tetragonal InBi [P4/nmm] by rVV10 → calculated bandgap energy 0.00 eV
La2AsSb, (110) film, about 9 Å thick ({100} on the underlying cubic axes) by DFT (r2SCAN) → calculated bandgap energy 0.00 eV
tetragonal CrAu8 [I4/mmm], (100) surface, 8.6 Å thick by DFT-PBEsol → calculated bandgap energy 0.00 eV
Zr6N5O [C2/m] by HISS → calculated bandgap energy 0.00 eV